Simulation summary

Crystal & Space group & System & Functional & Remark & Result \\
\hline
monoclinic La$_{2}$RhFeSi$_{4}$ & No. 6 & - & PBEsol & - & density of states within about 0.4 eV of the Fermi level 0.488 states/eV per atom \\
triclinic VHf$_{4}$TaC$_{6}$ & No. 1 & neutral vanadium on the hafnium site (site 3 of 4), supercell size: 36 atoms, reference: pure elements & HSE06 & doubtful: it includes the strain energy of another functional's geometry & formation energy 1.98 eV \\